Simulation summary

1. cubic LiScPdSn (F-43m, #216): r2SCAN+rVV10 hole mass in the heaviest direction 0.37 mₑ, holes' distance to the next band at their edge 0.92 eV, electrons' least distance to the next band, among the states near their edge 1.08 eV, holes' least distance to the next band, among the states near their edge 0.24 eV, complexity factor of the electrons 11.8
2. trigonal Bi2Mn2Te5 (P-3m1, #164): r2SCAN+rVV10 hole mass in the heaviest direction 0.71 mₑ, holes' distance to the next band at their edge 0.31 eV, electrons' least distance to the next band, among the states near their edge 0.27 eV, holes' least distance to the next band, among the states near their edge 0.20 eV